DFT (LDA) run on ordered In₀.₂₅Ga₀.₇₅Te₀.₅Se₀.₅ (space group P3m1), neutral Ga_Te (next to 3 Ga), 32-atom supercell, elemental reference states (remark: doubtful: it includes the strain energy of another functional's geometry) finished: defect formation energy = 2.09 eV
DFT-PBEsol run on ordered GaAs₀.₆Sb₀.₄ (space group Cm), neutral Sb_As (site 1 of 3), 30-atom supercell, elemental reference states finished: defect formation energy = 0.42 eV
PBE+D3(BJ) run on ordered GaTe₀.₅Se₀.₂₅S₀.₂₅ (space group P3m1), neutral V_S, 32-atom supercell, elemental reference states (remark: doubtful) finished: defect formation energy = 3.04 eV
PBE+rVV10L run on In₂Al₄NAs₅ (space group P3m1), neutral In_Al (site 2 of 4), 36-atom supercell, elemental reference states (remark: doubtful: it includes the strain energy of another functional's geometry) finished: defect formation energy = 0.79 eV
DFT-PBEsol run on HfGe₂N₄ (space group R3m), neutral Ge_Hf (6-fold site), 28-atom supercell, elemental reference states finished: defect formation energy = 2.89 eV
PBE+D3 run on Si₇C₃ (space group Cm), neutral V_C (site 3 of 3), 30-atom supercell, Si-rich conditions (remark: doubtful: it includes the strain energy of another functional's geometry) finished: defect formation energy = -0.77 eV
DFT (LDA) run on antimony sulphoiodide (space group Pnma), neutral Sᵢ, 24-atom supercell, elemental reference states (remark: doubtful: it includes the strain energy of another functional's geometry) finished: defect formation energy = 0.97 eV
DFT-PBEsol run on wurtzite carborundum, neutral C_Si, 48-atom supercell, C-rich conditions (remark: doubtful: it includes the strain energy of another functional's geometry) finished: defect formation energy = 2.89 eV
PBE+D3(BJ) run on Cd5HgS6 (space group P3m1), neutral Cd vacancy (site 4 of 5), 36-atom cell, from the pure elements (remark: doubtful: it includes the strain energy of another functional's geometry) finished: defect formation energy = 3.66 eV
PBEsol+D3(BJ) run on Bi₅SbTe₆ (space group P3m1), neutral V_Te (site 2 of 6), 36-atom supercell, elemental reference states (remark: doubtful: it includes the strain energy of another functional's geometry) finished: defect formation energy = 1.94 eV
PBE+D3(BJ) run on Sb4STe5 (space group P1), neutral Sb-on-Te antisite (site 2 of 5), 30-atom cell, from the pure elements finished: defect formation energy = 0.73 eV
MACE-MPA-0 (machine-learned potential) run on titanium(IV) oxide (space group P3₁21), neutral Hᵢ, 27-atom supercell, O-rich conditions finished: defect formation energy = -0.32 eV
vdW-DF-C09 run on SrSi2 (space group R-3m), neutral Sr vacancy, 36-atom cell, Si-rich finished: defect formation energy = 1.55 eV
DFT-PBEsol run on GaAlAs2 (space group Cm), neutral Al-on-Ga antisite (site 1 of 2), 32-atom cell, from the pure elements finished: defect formation energy = -0.26 eV
vdW-DF-cx run on HfNb2TiSi4 (space group R3m), neutral Nb vacancy (site 1 of 2), 32-atom cell, from the pure elements (remark: doubtful: it includes the strain energy of another functional's geometry) finished: defect formation energy = 1.97 eV
DFT-PBEsol run on yttrium hexaboride (space group Pm3̄m), neutral V_B, 28-atom supercell, Y-rich conditions (remark: doubtful: it includes the strain energy of another functional's geometry) finished: defect formation energy = 2.45 eV